{"compound": "AsBi2Hf6", "space_group": "P-62m, no. 189", "method": "r2SCAN+SOC", "N(E) within ~0.2 eV of E_F [states/eV per atom]": 0.685}
{"compound": "Pt4S3Se3Te2", "space_group": "Cm, no. 8", "method": "rev-vdW-DF2", "volume [A^3/atom]": 20.6}
{"compound": "O6Si2Ti", "space_group": "C2, no. 5", "system": "shear strain of +5.4% between the [001] and [010] directions", "method": "rigid-ion Morse (force field)", "strain energy [meV atom⁻¹]": 3.815, "τ_shear [GPa]": 1.610}
{"compound": "F6InSb", "space_group": "C2/m, no. 12", "method": "LDA", "remark": "doubtful: it includes the strain energy of another functional's geometry", "enthalpy of formation [eV per atom]": -2.50}